Ni2LaGe3 [I4/mmm] was studied in r2SCAN, where its average Bader volume per La atom equals 20.4 Å^3, its average Bader volume per Ni atom equals 14.3 Å^3 and its average Bader volume per Ge atom equals 18.8 Å^3.
CuSrSi [P63/mmc] was studied in r2SCAN, where its Re(ε) at 633 nm equals -5.7 and its absorptive part ε_2 of the complex permittivity for 633 nm light equals 7.8.
Within r2SCAN, In2SrS4 [Cmcm] is found to have an electron band mass of 0.35 m₀.
Within r2SCAN, Pd5CaSi2 [Immm] is found to have a single-crystal elastic constant C44 of 39.2 GPa, a single-crystal elastic constant C55 of 79.9 GPa and a single-crystal elastic constant C66 of 58.3 GPa.